crystal	symmetry	system	functional	result
orthorhombic Y2Au2Si3 (yttrium gold silicide)	Cmcm, orthorhombic	-	r2SCAN	Y 4d PDOS per atom integrated over occupied states 2.3; Y 4d-band center vs. EF (occupied states) -3.12 eV; Au 5d PDOS per atom integrated over occupied states 9.6; Au 5d-band center vs. EF (occupied states) -5.98 eV; Si 3p PDOS per atom integrated over occupied states 3.1; Si 3p-band center vs. EF (occupied states) -4.19 eV
monoclinic AgBi3O6 (silver bismuth oxide)	P2/m, monoclinic	-	r2SCAN	calculated lowest direct bandgap including spin-orbit interaction 0.86 eV
triclinic SnAsO5H	P-1, triclinic	recoil-free γ-ray resonance absorption by tin-119	r2SCAN	mean isomer shift δ with respect to CaSnO3 or SnO2 -0.09 mm/s
triclinic ZnInCl3 (zinc indium chloride)	P1, triclinic	-	r2SCAN+rVV10	density of states effective mass for electrons 0.97 mₑ; conduction band effective density of states Nc at 300 K 2.4e+19 cm⁻³; energy separation between the two lowest conduction bands 0.14 eV; mh 3.0 mₑ; hole DOS effective mass 5.2 mₑ; effective density of states in the valence band at 300 K 3e+20 cm⁻³
tetragonal Cr2Pt9Au intermetallic	P4/mmm, tetragonal	-	r2SCAN	magnetic moment per atom 0.00 μ_B/atom
BaPt2InSn	P4/nmm	-	r2SCAN	reflectance (λ = 450 nm) 43 %; reflectance (λ = 550 nm) 64 %; reflectance (λ = 633 nm) 69 %; reflectance (λ = 650 nm) 69 %
triclinic C2H7O2N3	P-1, triclinic	-	r2SCAN+rVV10	C 2p PDOS per atom integrated over occupied states 2.9; occupied C 2p band centre relative to the VBM -5.30 eV; H 1s PDOS per atom integrated over occupied states 0.6; occupied H 1s band centre relative to the VBM -6.03 eV; O 2p PDOS per atom integrated over occupied states 4.6; occupied O 2p band centre relative to the VBM -2.76 eV
hexagonal Y3MnGaS7 (yttrium manganese gallium sulfide)	P63, hexagonal	-	r2SCAN	mean atoms-in-molecules (AIM) basin volume for Y 14.6 Å3; mean atoms-in-molecules (AIM) basin volume for Mn 10.7 Å3; mean atoms-in-molecules (AIM) basin volume for Ga 11.5 Å3; mean atoms-in-molecules (AIM) basin volume for S 26.3 Å3